[PBEsol with a finer k-mesh on r2SCAN+rVV10 geometries] Mo(110)/w-Al0.67Sc0.33N(0001)/Mo(110) capacitor in short circuit, 8 cation planes thick, ordered alloy with zigzag chains of the rarer cation, bcc Mo strained to fit the film, abrupt single-domain model, with 1 N added for each outermost cation at its top interface, polarized toward the top interface (remark: not checked against measurements; includes any change in the interface's reconstruction): excess-N formation energy E_f relative to the stoichiometric interface (μN from N2 at 0 K, uncorrected) = -1.76 eV per N added
[LDA] Ta-substituted SrHfO3 perovskite (2 Ta replacing Hf, 1 Sr vacancy, 8-f.u. cell), lowest-energy configuration found, zero stress, space group P1, pseudocubic axes a ≤ b ≤ c, single-domain response at 0 K and constant strain (remark: the same calculation in r2SCAN+rVV10 missed its lab check; the cell is polar, so this may be a frozen ferroelectric's response): mean static relative permittivity = 33.8, εs along a = 34.2, static permittivity in the b direction = 35.0, εc(0) = 32.2
[ωB97M-V//ωB97X-D3(BJ)] the gas-phase dissociation ZrF4(PH3) → ZrF3(PH3) + F (remark: not checked against measurements): BDE at 0 K = 6.72 eV
[r²SCAN] one N atom replacing one O atom in amorphous In-Ga-Zn oxide (In:Ga:Zn atomic ratio 5:1:6), charge -1, as a nitride ion, with N bonded to Ga at 1.84 Å, In at 2.11 Å, In at 2.13 Å (remark: a learned potential made the glass): highest harmonic wavenumber of the defect with the host atoms frozen = 701 cm⁻¹, QTAIM charge of that N atom = -1.53 e
[r2SCAN + transition-state theory] oxygen vacancy in 1:4:1 amorphous In-Ga-Zn oxide (In:Ga:Zn cation ratio), average over samples (remark: a learned potential made the glass; not checked against measurements): Ea of defect diffusion in charge state +2, 100–400 °C = 1.37 eV
[r2SCAN + a Boltzmann size-effect model] Ru2Si (space group Pnma), (100) top surface, current along [010], single crystal with fully diffuse surfaces (remark: not checked against measurements; its bulk resistivity comes from a calculation that missed its lab check): 295 K resistivity of a square nanowire, 5 nm × 5 nm cross-section = 40.1 uOhm cm, 295 K resistivity of a square nanowire, 10 nm × 10 nm cross-section = 32.8 uOhm cm, 295 K resistivity of a square nanowire, 20 nm × 20 nm cross-section = 29.2 uOhm cm
[binary-encounter-Bethe (BEB) theory on Hartree-Fock orbitals with an ωB97M-V threshold] gaseous AcOH, name: acetic acid (remark: not checked against measurements): Maxwellian EII rate coefficient at kT_e = 2 eV = 6.5e-17 m³/s, Maxwellian EII rate coefficient at kT_e = 3 eV = 6.8e-16 m³/s, Maxwellian EII rate coefficient at kT_e = 5 eV = 5.7e-15 m³/s, Maxwellian EII rate coefficient at kT_e = 10 eV = 3.7e-14 m³/s
[HSE06 on r2SCAN geometries] amorphous In-Ga-Zn oxide (In:Ga:Zn = 2:1:2), Ga atom (neighbours O at 1.84, 1.85 and 1.89 Å; nearest metal Zn at 3.12 Å; 1.8 Å from the defect) with the most spin in its sphere at an O vacancy (charge +1; the missing O was bonded to 2 In, 1 Ga and 1 Zn; nearest metals Ga at 1.8 Å, Zn at 1.9 Å, In at 2.7 Å, In at 2.8 Å and Zn at 3.3 Å) (remark: not checked against measurements; a learned potential made the glass; this method's Ga and In couplings were 30 to 70% too small in two measured radicals; the isotropic part lacks core polarization; this form is never the stable one in HSE06): a_iso for ⁶⁹Ga = 953 MHz, principal value of A(⁶⁹Ga) with the smallest magnitude = 904 MHz, ⁶⁹Ga hyperfine coupling Ayy (intermediate-magnitude principal value) = 905 MHz, largest-magnitude principal value of the ⁶⁹Ga hyperfine tensor = 1051 MHz
[ωB97M-V/SMD//B3LYP-D4] first intermediate in the aqueous cleavage of the Ge-O bond of Ge(OH)2F-OGe(OH)3 (a cluster model of GeO2) by H2O2 (keeping its O-O bond), 3 further explicit waters, etchant at 1 mol/L, associative path; at this point: adduct: Ge–O(leaving group) Wiberg bond index = 0.68, intrinsic atomic orbital (IAO) charge on the Ge center = 1.76 e, charge of the departing O atom in the intrinsic atomic orbital basis = -0.94 e
[r²SCAN] gallium-doped wurtzite Al0.67Sc0.33N (8.33% of cation sites), +1% biaxially strained (0001) film, disorder represented by a single Al28Sc16Ga4N48 SQS, concerted polarization flip through the flat-layered hexagonal structure (remark: not checked against measurements): polarisation switching barrier = 195.0 meV per formula unit, energy of the polarization-reversed state with respect to the starting state, for a fixed dopant arrangement = 2.3 meV per formula unit
[r²SCAN] α-quartz SiO2 (space group P3221), B on Si's site next to F on O's site, charge 0, atom: F with 1 Si at 1.59 Å, part of the defect: net Bader charge on F in the ground state = -0.85 e
[ωB97M(2)//PBE0-D3(BJ)] gaseous [W(NMe2)5]2 (remark: a ground state's spin is unsure): singlet–triplet splitting, ET − ES = 0.0 kJ/mol
[RPBE//rev-vdW-DF2] elementary step CH3C* → CH2C* + H* at the Ni/Si-terminated (111) surface of NiSi: ETS − EIS, with the adsorbed reactant as initial state = 1.04 eV
[PBE0-D3(BJ)//ωB97X-D3(BJ)] gas-phase dissociative ionization e⁻ + SiEt(OMe) → Si(OMe)⁺ + C2H5 + 2 e⁻ (remark: not checked against measurements): thermochemical threshold at 0 K = 9.19 eV
[ωB97M-V/C-PCM//B3LYP-D4] the aqueous cleavage of the Si-O bond of Si(OH)3-OSi(OH)3 (a cluster model of SiO2) by OH⁻, 6 further explicit waters, etchant at 1 mol/L, associative path (remark: this method missed its lab check): Δ‡G at 25 °C (greatest increase from the reactants or any preceding local minimum) = 60.3 kJ/mol, common logarithm of the transition-state theory (TST) rate per bond per second in 1 molar etchant at 25 °C = 2.2
[transition-state theory on r2SCAN+rVV10] one Cu adatom at the A step of Ir(111), the step with a square microfacet (remark: this method missed its lab check on barriers; only a scale, as the barrier is under 3 kT): rate constant k(400 °C) per path for terrace hops = 1.2e+11 s⁻¹
[dielectric-dependent range-separated hybrid r2SCAN] Se adatom on a freestanding InSe monolayer (remark: the same atoms are lower as another defect; such values missed their lab check): charge-state transition level (+/0) referenced to the VBM = 0.54 eV, charge-state transition level (+/0) under the CBM = 2.64 eV, (+1/0) charge transition level relative to the vacuum level = -6.40 eV
[r²SCAN] β-gallium oxide (space group C2/m), N–N complex (N_O–N_O), charge 0, on the O site with 3 Ga at 1.84 to 1.94 Å, atom: O with 4 Ga at 1.87 to 2.10 Å, 2.7 Å from the defect: net Bader charge on O in the ground state = -1.31 e, defect-induced change in the Bader charge on oxygen = 0.00 e
[RPBE//rev-vdW-DF2] CH3CHCH(a) → CH2CHCH(a) + H(a) on the Al-terminated (001) face of θ-CuAl2: ETS − EIS, with the adsorbed reactant as initial state = 1.29 eV
[scalar-relativistic LDA] an isolated pair of neutral Ni and Pb atoms, lowest electronic state found, head-on collision, by centre-of-mass energy (remark: not checked against measurements; lacks spin-orbit coupling, which matters here): r_min(E = 1 eV) = 1.772 Å, r_min(E = 3 eV) = 1.710 Å, r_min(E = 10 eV) = 1.576 Å, r_min(E = 30 eV) = 1.386 Å, r_min(E = 100 eV) = 1.135 Å
[GGA-PBEsol] indium-doped wurtzite AlN (16.7% of cation sites), (0001) film, +3% biaxial strain, one Al40In8N48 SQS, single-domain (remark: not checked against measurements): piezoelectric constant e33 = 2.00 C/m2, piezoelectric constant e31 = -0.46 C/m2, piezoelectric constant e15 = -0.19 C/m2, piezoelectric stress constant e31,f of a clamped thin film = -1.21 C/m2
[CCSD(T)//ωB97X-D3(BJ)] the gas-phase abstraction SiHCl3 + CF3 → SiCl3 + CHF3 (remark: the same calculation in ωB97M-V missed its lab check on activation energies): ΔH‡ (298 K, doublet path, vs. separated reactants) = 27.0 kJ/mol
[PBEsol on r2SCAN+rVV10 geometries] slab model of the orthorhombic Pca21 Hf0.5Zr0.5O2 (110) surface (free-standing, 4 cation layers), polar axis: c, ordering: alternate Hf and Zr planes, adsorbates: none (remark: not checked against measurements): γ_surf (mean of both faces) = 1.51 J/m², total energy relative to the bulk m-phase (P21/c) = 925.2 meV per cation, bulk energy difference ΔE, parent phase minus monoclinic (P21/c) phase = 55.8 meV per cation, size of the vacuum-level shift from one face to the other = 0.00 eV
[scalar-relativistic r2SCAN] single gas-phase pair of neutral Ca and Cd atoms, most stable electronic state found: highest occupied orbital eigenvalue εH at 2 Å = -3.35 eV, highest occupied orbital eigenvalue εH at 2.2 Å = -3.16 eV, highest occupied orbital eigenvalue εH at 2.4 Å = -2.98 eV, highest occupied orbital eigenvalue εH at 2.6 Å = -3.35 eV, highest occupied orbital eigenvalue εH at 2.8 Å = -3.41 eV, highest occupied orbital eigenvalue εH at 3 Å = -3.48 eV